First-principles data

We ran mTASK on rhombohedral InGa4As3Sb2 (R3m, no. 160) and found that its DOS within ~0.4 eV of EF is 0.020 states/eV per atom.
We ran r2SCAN on the neutral C interstitial (C_i) in tetragonal Ti2ZnAl (P4/mmm, no. 123) (32-atom host supercell) (remark: doubtful: the average over energy may be far from the value at the Fermi level itself, and can even change the other way) and found that its DOS within ~0.4 eV of EF is 0.802 states/eV per atom.
When a neutral vacancy on the Cl sublattice (V_Cl) in cubic CuH3NCl (I213, no. 199) (48-atom host supercell) is calculated with HSE06, the calculated energy of the lowest unoccupied state relative to the highest occupied state is 1.119 eV, the total magnetic moment per cell is 1 μ_B and the highest spin moment of any atom is 0.208 μ_B.
We ran PBEsol+DMFT on monoclinic TiV2Se6 (C2/m, no. 12) and found that its max. long-lived d moment (PM state) is 0.812 μ_B, its largest instantaneous d-electron local moment is 1.978 μ_B and its mass enhancement factor is 1.747.
We ran PBEsol on a Cr atom occupying a Fe lattice site (Cr_Fe) (site 4 of 4) in cubic Fe13Ge3 (Pm-3m, no. 221) (doped with 3.85% chromium) (remark: doubtful) and found that its DOS within ~0.4 eV of EF is 0.935 states/eV per atom, its spin polarization ratio near the Fermi energy is 2.30 %, its total magnetic moment per cell is 44.38 μ_B and its highest spin moment of any atom is 2.449 μ_B.
When the hexagonal FePt2 (11-20) surface (P63/mmc, no. 194) (8.6 Å thick film) is calculated with LDA, the work function φ is 5.47 eV.
We ran r2SCAN on a P atom occupying an O lattice site (P_O) in trigonal BaBi2O6 (P-31m, no. 162) (on 1 of 18 sublattice sites) and found that its ⟨dNN⟩ (dopant site, 2-fold coordination) is 2.156 Å and its volumetric strain based on volume per atom is 6.297 %.
We ran vdW-DF2 on a (010) film of Ag3MnF7 (about 11 Å thick (on the ordered crystal's own axes), with Cu for the outermost Ag) and found that its magnetic moment per atom is 0.27 μ_B/atom.
When a La atom occupying a Nb lattice site (La_Nb) in monoclinic yttrium niobate (on 1 of 4 sublattice sites) is calculated with MACE-MPA-0+D3(BJ) (machine-learned potential), the ΔE_sub is 2.55 eV.
When Pt substituting for Pd in Nb2Mn3Pd (P63/mmc) (1 in 6) is calculated with LDA, the DOS within ~0.4 eV of EF is 1.017 states/eV per atom.
When a Cr atom occupying a Si lattice site (Cr_Si) in pyrite-type SiN2 (on 1 of 16 sublattice sites) is calculated with PBEsol, the calculated energy of the lowest unoccupied state relative to the highest occupied state is 0.354 eV.
We ran PBEsol on tetragonal TiGeO4 (I41/a, no. 88) and found that its incompressibility is 215 GPa.
When the orthorhombic HfCrP (001) surface (Pnma, no. 62) (3.7 Å thick film) is calculated with rMS-RPBEl, the work function φ is 3.71 eV.
When Tl2HgSe2 (Pbam) is calculated with HSE06, the calculated bandgap energy is 1.58 eV.
We ran r2SCAN on SrLa2Ag6 (P6/mmm) and found that its formation energy from the elements is -0.28 eV/atom.
We ran v2-sregTM on the rhombohedral InGeBr3 (10-11) surface (R-3, no. 148) (12.2 Å thick film) and found that its valence band maximum below the vacuum level is 5.31 eV.
We ran SevenNet-0 (machine-learned potential) on trigonal SrSn2Se3 (P-3m1, no. 164) and found that its lowest optical phonon frequency at Γ (imaginary shown as negative) is -30.95 1/cm.
When the orthorhombic ScHf2NiCu2Al3 (010) surface (Amm2, no. 38) (11.1 Å thick film) is calculated with HSE06 (remark: doubtful: it includes the strain energy of another functional's geometry), the γ_surf is 2.20 J/m².
When Cl substituting for Se (site 2 of 2) in Se2S (P21) (1 in 24) is calculated with r²SCAN+D3(BJ), the ΔE_sub is 0.58 eV.
We ran HSEsol on the (110) surface of MnFe2CoNi2 (P4mm) (6.9 Å film) and found that its magnetic moment per atom is 2.26 μ_B/atom.
We ran PET-OMat-S (machine-learned potential) on triclinic Sn3Ge6Si14P (P1, no. 1) (middle pair) and found that its energy change ΔE on forming the pair from isolated defects is 0.508 eV.
We ran optPBE-vdW on the orthorhombic ZrCoGe (010) surface (Pnma, no. 62) (5.8 Å thick film) and found that its calculated bandgap energy is 0.00 eV.
We ran AM05 on MgCu2TiS4 (I-4) and found that its incompressibility is 78 GPa.
We ran TM on a neutral Si vacancy in β-KSiH3 (Pnma) (40-atom cell, from the pure elements) (remark: doubtful: it includes the strain energy of another functional's geometry) and found that its E_f is 1.32 eV.
We ran SevenNet-l3i5 (machine-learned potential) on Ag substituting for Pt in PtTe2 (P-3m1) (1 in 9) and found that its ΔE_sub is 1.28 eV.
When a P atom occupying a Bi lattice site (P_Bi) in tetragonal indium bismuthide (P4/nmm, no. 129) (on 1 of 16 sublattice sites) is calculated with MACE-MPA-0 (machine-learned potential), the ΔE_sub is 0.40 eV.
We ran HISS on the orthorhombic CaLa2Pt2PdSn3 (010) surface (Amm2, no. 38) (13.1 Å thick film) and found that its calculated bandgap energy is 0.00 eV.
We ran PBEsol on the neutral N interstitial (N_i) in hexagonal Li2IrSi3 (P63/mmc, no. 194) (36-atom supercell, referenced to the pure elements) and found that its E_f is 0.26 eV.
When monoclinic Li3Ag8 (C2/m, no. 12) is calculated with PBEsol, the DOS within ~0.4 eV of EF is 0.273 states/eV per atom.
We ran TASK on tetragonal Be2CuGaSe4 (I-42m, no. 121) and found that its electron effective mass is 0.45 mₑ.
When monoclinic La8P4S3 (C2/m, no. 12) is calculated with r2SCAN, the DOS within ~0.4 eV of EF is 0.541 states/eV per atom, the Hill shear modulus is 40.82 GPa, the Hill Young's modulus EH is 102.6 GPa, the isotropic Poisson ratio (VRH) is 0.257, the polycrystalline longitudinal elastic wave velocity vl is 4.904 km s⁻¹ and the polycrystalline shear wave velocity is 2.805 km s⁻¹.
We ran r2SCAN on C substituting for N (next to 3 Al and 1 Mo) in MoAlN2 (P3m1) (5.56% C) (remark: doubtful: the cells may differ in a second way, such as a distortion that only some of them made, so their differences needn't come from the stated change) and found that its unit cell dimension a is 3.083 Å, its unit-cell edge length c is 5.556 Å and its volumetric strain based on volume per atom is 2.798 %.